Computed values

Crystal  Symmetry  Case  Functional  Result
ordered Sb2Se1.5Te1.5  -  2D form, biaxially strained in plane by +3%  LAK  electron effective mass 0.14 electron masses
Ta2CSi  R-3m  -  PET-MAD-S 1.6 (machine-learned potential)  elastic constant C44 87.72 GPa; Poisson's ratio (Hill average) 0.325; longitudinal speed of sound in a polycrystal 5.096 km/s; transverse speed of sound in a polycrystal 2.593 km/s; elastic Debye temperature 361.3 K